Simulation summary

When D022 Al₃Ta (space group I4/mmm) (ε_[110] = -2%, uniaxial) is calculated with EAM (force field), the lowest optical phonon at the zone centre (negative if imaginary) is 104.2 cm⁻¹.
When trigonal AlNPSb (space group P3m1) is calculated with PBEsol, the lowest optical phonon at the zone centre (negative if imaginary) is 124.0 cm⁻¹.
We ran PBE on cubic FePd₃ (space group Pm-3m) (keeping the FeCo₃ lattice) and found that its lowest optical phonon at the zone centre (negative if imaginary) is 220.5 cm⁻¹.
When orthorhombic CaClPSr (space group Pmmm) (keeping the SrCaPBr lattice) is calculated with WC, the lowest optical phonon at the zone centre (negative if imaginary) is 82.18 cm⁻¹.